[ωB97M-V//ωB97X-D3(BJ)] gas-phase dissociation BH3(py) → BH2(py) + H, py: pyridine (remark: not checked against measurements): bond cleavage energy at 0 K = 2.98 eV
[ωB97M-V//ωB97X-D3(BJ)] gas-phase dissociation Ru(CO)3(tBu-dad) → Ru(CO)2(tBu-dad) + CO, tBu-dad: 1,4-di-tert-butyl-1,4-diazabutadiene (remark: not checked against measurements; far from the other functionals; a ground state's spin is unsure): bond cleavage energy at 0 K = 1.21 eV
[r2SCAN-D4//ωB97X-D3(BJ)] the gas-phase dissociation TaF4(OiPr) → TaF4 + OiPr (remark: not checked against measurements): bond cleavage energy at 0 K = 4.64 eV
[CCSD(T)//ωB97X-D3(BJ)] P(O)H → PO + H (gas phase) (remark: not checked against measurements): bond cleavage energy at 0 K = 2.79 eV
[PBE0-D3(BJ)//ωB97X-D3(BJ)] the gas-phase dissociation Si(NH2)(OMe)2 → Si(OMe)2 + NH2 (remark: not checked against measurements): bond cleavage energy at 0 K = 2.53 eV
[CCSD(T)//ωB97X-D3(BJ)] gas-phase dissociation RhMe2 → RhMe + CH3 (remark: not checked against measurements; a ground state's spin is unsure): bond cleavage energy at 0 K = 2.42 eV
[ωB97M-V//ωB97X-D3(BJ)] TaOF3 → TaF3 + O (gas phase) (remark: not checked against measurements): bond cleavage energy at 0 K = 7.77 eV
[PBE0-D3(BJ)//ωB97X-D3(BJ)] the gas-phase dissociation SiH2(NHtBu)2 → SiH2(NHtBu) + NHtBu (remark: not checked against measurements): bond cleavage energy at 0 K = 4.08 eV
[PBE0-D3(BJ)//ωB97X-D3(BJ)] AlH2(AsH3) → AlH(AsH3) + H (gas phase) (remark: not checked against measurements): bond cleavage energy at 0 K = 2.35 eV
[PBE0-D3(BJ)//ωB97X-D3(BJ)] the gas-phase dissociation RhCp(CO)(N2) → Rh(CO)(N2) + Cp (remark: not checked against measurements): bond cleavage energy at 0 K = 3.19 eV
[ωB97M-V//ωB97X-D3(BJ)] LaBr2 → LaBr + Br (gas phase) (remark: not checked against measurements; a ground state's spin is unsure; spin-contaminated): bond cleavage energy at 0 K = 4.46 eV
[PBE0-D3(BJ)//ωB97X-D3(BJ)] loss of PF3 from Rh(PF3)4 to give Rh(PF3)3 in the gas phase (remark: not checked against measurements): bond cleavage energy at 0 K = 1.38 eV
[CCSD(T)//ωB97X-D3(BJ)] SnH2Cl2 → SnH2Cl + Cl (gas phase) (remark: not checked against measurements): bond cleavage energy at 0 K = 3.90 eV
[PBE0-D3(BJ)//ωB97X-D3(BJ)] the gas-phase dissociation WO2(NMe2)2 → WO2(NMe2) + NMe2 (remark: not checked against measurements): bond cleavage energy at 0 K = 3.77 eV
[B2GP-PLYP-D3(BJ)//ωB97X-D3(BJ)] the gas-phase dissociation Sc(SH) → Sc + SH (remark: not checked against measurements; a ground state's spin is unsure): bond cleavage energy at 0 K = 3.16 eV
[CCSD(T)//ωB97X-D3(BJ)] TeOCl2 → TeOCl + Cl (gas phase) (remark: not checked against measurements): bond cleavage energy at 0 K = 2.64 eV